Simulation summary

Crystal & System & Method & Remark & Result \\
\hline
interstitial O2 molecule in amorphous In-Ga-Zn oxide (In:Ga:Zn = 10:1:1) & adjacent to a void, where the charge 0 state is a triplet O2 molecule with no metal bound to either O & HSE & a learned potential made the glass; not checked against measurements, and a related check on crystals missed; one site in one model; includes a lasting rearrangement of the glass & E_CBM - E(-2/0) 0.15 eV; E_CBM - E(-2/-1) -0.03 eV \\
substitutional N at the O site in low-density amorphous InGaZnO4 (ρ = 4.75 g/cm³) & O site with Ga–O = 1.82 Å and In–O = 2.15, 2.16 Å before defect formation & HSE & a learned potential made the glass; not checked against measurements, and a related check on crystals missed; the RPA puts such levels lower in energy; one site in one model & E_CBM - E(-1/+1) 1.32 eV \\
Cl-doped amorphous In-Zn-O (one Cl_O, In:Zn = 1:3) & per-site values, averaged & r²SCAN & a learned potential made the glass; not checked against measurements; some sites trap no further electrons; some of its traps are shallow in r2SCAN, and may ionise in a larger cell & E_CBM - E(-1/+1) -1.44 eV \\
O interstitial in amorphous In-Ga-Zn-O (In:Ga:Zn = 1:4:1) & at a site where it rests at charge 0 as a peroxide ion, with O bonded to Ga at 1.91 Å, Zn at 1.94 Å, and O bonded to Ga at 1.86 Å, In at 2.26 Å & r²SCAN & a learned potential made the glass; not checked against measurements, and a related check on crystals missed; a single hole may be bound too weakly; one site in one model; includes a lasting rearrangement of the glass & E_CBM - E(-1/0) 0.77 eV; E(-1/0) - E_VBM 1.06 eV \\
N-doped amorphous Ga-Zn-O (one N_O, Ga:Zn = 1:2) & oxygen site, original nearest neighbors: Ga 1.92 Å, Zn 1.96 Å, Zn 1.99 Å, Zn 2.09 Å & HISS & a learned potential made the glass; not checked against measurements, and a related check on crystals missed; one site in one model & E_CBM - E(-1/+1) 1.80 eV; E(-1/+1) - E_VBM 1.65 eV \\
O interstitial in amorphous In-Ga-Zn-O (In:Ga:Zn = 2:1:1) & site relaxing to a peroxide at q = 0, d(O–Ga) = 2.01 Å and d(O–In) = 2.18 Å on the first O, d(O–In) = 2.20, 2.21, 2.60 Å on the second & HISS & a learned potential made the glass; not checked against measurements, and a related check on crystals missed; one site in one model & E_CBM - E(-2/0) 1.05 eV; E(-2/0) - E_VBM 2.33 eV \\
interstitial hydrogen in amorphous indium gallium oxide (In:Ga = 1:2) & number of atoms: 180, sample index: 7 & HSE & a learned potential made the glass; not checked against measurements; the RPA puts such levels lower in energy & position of the (+1/-1) defect level below the bottom of the conduction band (energetically most favourable site for each charge, hydride centres only at -1) -0.70 eV; energy separation E_C − E_T for the +1/-1 transition between the lowest-energy sites of the two charge states -0.50 eV \\
H interstitial in amorphous In-Ga-Zn-O (In:Ga:Zn = 1:1:4) & number of atoms: 156, sample index: 6 & HSE06 (relaxed in HSE06) & a learned potential made the glass; not checked against measurements; the RPA puts such levels lower in energy & position of the (+1/-1) defect level below the bottom of the conduction band (energetically most favourable site for each charge, hydride centres only at -1) -0.79 eV; energy separation E_C − E_T for the +1/-1 transition between the lowest-energy sites of the two charge states -0.65 eV \\